{"formula": "P substituting for Sc at the Σ3 (112)[1-10] symmetric tilt grain boundary in L1_2 Al3Sc", "case": "one solute per 1.64 nm² of boundary area", "xc": "r²SCAN", "remark": "not checked against measurements; the solute relaxes over 1 Å off that site", "minimum segregation energy over all sites, relative to a substitutional site in bulk Al3Sc (negative if bound) [eV]": -2.06}